{"formula": "Ti2NbRu3 intermetallic", "sg": "P4/mmm, tetragonal", "case": "(110) facet, thickness t = 8.7 Å", "xc": "HSE06", "work function [eV]": 4.6}
{"formula": "VSn intermetallic", "sg": "I4/mmm, tetragonal", "case": "(001) facet, thickness t = 22.3 Å", "xc": "rSCAN", "work function [eV]": 4.5}
{"formula": "La3Pt2Si4 (lanthanum platinum silicide)", "sg": "C2/m, monoclinic", "case": "(110) facet, thickness t = 7.8 Å", "xc": "r2SCAN", "work function [eV]": 3.4}
{"formula": "Fe2Co3", "case": "(0001) film, about 8 Å thick ({111} on the underlying cubic axes)", "xc": "PBEsol", "work function [eV]": 4.4}
{"formula": "Ru4AuAl5 intermetallic", "sg": "P4/mmm, tetragonal", "case": "(110) facet, thickness t = 8.6 Å", "xc": "MS-B86bl", "work function [eV]": 4.7}
{"formula": "BaAu2Sn2 intermetallic", "sg": "P4/nmm, tetragonal", "case": "(100) facet, thickness t = 4.8 Å", "xc": "vdW-DF3-opt2", "work function [eV]": 3.6}
{"formula": "SrPtGa3 intermetallic", "sg": "Cmcm, orthorhombic", "case": "(100) facet, thickness t = 9.4 Å", "xc": "GAM", "work function [eV]": 3.7}
{"formula": "Ta3Pt4 intermetallic", "case": "(110) surface slab, roughly 7 Å in thickness, outermost Ta sites occupied by Mo", "xc": "r2SCAN", "remark": "doubtful", "work function [eV]": 4.8}
{"formula": "V3Cr2 intermetallic", "sg": "I4/mmm, tetragonal", "case": "(001) facet, thickness t = 14.5 Å", "xc": "PBEsol", "work function [eV]": 4.1}
{"formula": "Au5Zn2 intermetallic", "sg": "C2/c, monoclinic", "case": "(001) facet, thickness t = 7.3 Å", "xc": "HSE12", "work function [eV]": 4.9}
{"formula": "TiIr5", "sg": "Cmmm", "case": "(100) surface, 7.6 Å film", "xc": "PBEsol", "work function [eV]": 5.1}
{"formula": "MgZnGa intermetallic", "sg": "C2/m, monoclinic", "case": "(001) facet, thickness t = 14.8 Å", "xc": "PBEsol", "work function [eV]": 3.8}
{"formula": "Au5Zn4Al intermetallic", "sg": "P4/mmm, tetragonal", "case": "(110) facet, thickness t = 6.7 Å", "xc": "WC", "work function [eV]": 4.5}
{"formula": "MgHf4Zr5 intermetallic", "sg": "P4/mmm, tetragonal", "case": "(101) facet, thickness t = 9.3 Å", "xc": "r2SCAN", "work function [eV]": 3.4}
{"formula": "Zr3Co2PtAl3 intermetallic", "sg": "P-62m, hexagonal", "case": "(10-10) facet, thickness t = 18.0 Å", "xc": "r²SCAN-L", "work function [eV]": 3.7}
{"formula": "(100)-oriented LaRhAsO surface", "sg": "P4/nmm, tetragonal", "case": "thickness t = 8.2 Å", "xc": "PBEsol", "work function [eV]": 3.7}